DFT results

When the (10-10) surface of MgZnSe2 (space group P63mc) (10.8 Å film) is calculated with DFT (PBE), the calculated band-gap energy is 1.43 eV. When a thin (111)-oriented layer of Au₃Cu (~9 Å thick, outermost Au replaced by Ni) is calculated with optB86b-vdW, the WF is 5.05 eV. We ran PBE0@PBE on the (11-20) surface plane of rhombohedral MgPbSSe (space group R3m) (4.0 Å thick) and found that its calculated band-gap energy is 4.02 eV. We ran DFT (PBEsol) on the (110) surface plane of cubic NiSiTa (space group F-43m) (7.9 Å thick) and found that its D(E) averaged from about 0.2 eV below to about 0.2 eV above EF is 0.410 states/eV per atom. We ran r²SCAN+rVV10 on the (11-20) surface of KBiS2 (space group R-3m) (8.2 Å film) and found that its electron affinity is 2.29 eV. When rhombohedral GaInO₂ (space group R3m) is calculated with DFT-LDA (remark: doubtful: the gap is so narrow that the bands may be crossed or inverted), the calculated band-gap energy is 0.12 eV. When SnWO5 (space group Pm) is calculated with rSCAN (remark: doubtful), the electron effective mass is 1.74 m_e. We ran DFT (PBE) on the point defect Ta_Nb (3-fold site) in triclinic KLiNb₂O₆ (space group P1) (1 out of 6) and found that its lattice constant a is 5.356 Å, its cell length b is 5.356 Å, its cell parameter along the c axis is 6.996 Å, its avg. dopant–NN distance (3 neighbors) is 1.905 Å and its ΔV/V (per-atom volumes) is 0.122 %.